Simulation summary

[PBEsol] CdO in F-43m, (110) surface, 10.9 Å film (remark: doubtful: it includes the strain energy of another functional's geometry): surface energy = 0.8 J/m²; vs experiment: CdO (Fm-3m): mean surface energy 0.5 J/m² (rough surface enthalpy from heat of dissolution of powder, heat of solution calorimetry)
[PBE] Ge4SSeTe2 in Cm, (010) surface, 8.0 Å film (remark: doubtful: it includes the strain energy of another functional's geometry): surface energy = 0.1 J/m²